| formula | system | theory | W kinetic energy perpendicular to the surface at 162.07 fs [eV] | W kinetic energy perpendicular to the surface at 209.6 fs [eV] | W kinetic energy perpendicular to the surface at 264.87 fs [eV] |
|---|---|---|---|---|---|
| initially clean W(110) with 3.5 H atoms added per nm² | recoil ejection of W from the surface, kick along the outward normal to W, 10 W-W and 1 W-H bonds to the surface, 1.06 Å below the highest atom, 0.85 nm² cell at 0 K, one trajectory at 11.21 eV recoil | r2SCAN molecular dynamics | 1.31 | 0.88 | 0.69 |